First-principles data

| compound | symmetry | case | theory | work function [eV] |
|---|---|---|---|---|
| HfPdGe | F-43m | (100) face | r2SCAN meta-GGA | 3.8 |
| ZrOsB | P-62m | (20-21) face | r2SCAN meta-GGA | 4.1 |
| BaLa3GeN2 | Cmcm | (130) face | r2SCAN meta-GGA | 2.6 |
| Hf3NiPt2 | Cmcm | (100) surface, no spin | r2SCAN meta-GGA | 4.0 |